Calculated properties

Within MACE-MPA-0 (machine-learned potential), cubic VPt3 in Pm-3m, cubic is found to have a bulk modulus of 256 GPa.